According to r2SCAN+rVV10, La$_3$MgN [Pm-3m] has a volume of 27.5 Å³ per atom. According to DFT (r2SCAN), Cu$_3$RuO$_6$ [R-3] has a bulk modulus of 173 GPa.